* AlTaO₄ (aluminum tantalate) in C2/c, monoclinic: GGA-PBE (remark: doubtful: it includes the strain energy of another functional's geometry) ΔE relative to P4̄m2 -135.0 meV atom⁻¹
* ordered Sn₀.₃₇₅Si₀.₁₂₅Ge₀.₅ in Cm, monoclinic, uniaxial [010] strain of -2.25%: GGA-PBEsol maximum distance from Ge to its first-shell neighbors 2.650 Å, mean strain normal to the load axis 0.638 %
* SnSi4C5 in I-4, at 12 GPa: PBE0@PBE calculated minimum direct energy gap 3.655 eV
* HfZrTi2O8 in C222, -3% uniaxial strain along [010]: r²SCAN (remark: doubtful) harmonic mean of the directional hole effective masses 2.219 m0